compound  symmetry  functional  result
triclinic Pd2Cu8Zn  No. 2  r²SCAN  Zn quadrupolar coupling magnitude 6.91 MHz; frequency of the uppermost Zn NQR line 1.98 MHz
tetragonal Y2PdPt3Ge4  No. 115  r²SCAN  Y 4d PDOS at E_F (states/eV/Y atom) 0.70; Pd 4d PDOS at E_F (states/eV/Pd atom) 0.37; Pt 5d PDOS at E_F (states/eV/Pt atom) 0.33; Ge 4s PDOS at E_F (states/eV/Ge atom) 0.083; Ge 4p PDOS at E_F (states/eV/Ge atom) 0.36
orthorhombic BaMn2PN  No. 63  r²SCAN  atomic volume 18.7 Å³ per atom
cubic PtZnBi  No. 216  r²SCAN  DOS at the Fermi level (SOC included) 0.31 per eV per atom